crystal	space group	system	method	remark	substitutional energy [eV]
CdIn2Se4	I41/amd	Sn substituting for In, 1 in 8	HSE06	doubtful: it includes the strain energy of another functional's geometry	1.10
Nb2AsP	Pc, #7	point defect Ta_Nb (next to 1 As and 5 P), sublattice concentration 1/16	r2SCAN	doubtful: it includes the strain energy of another functional's geometry	0.22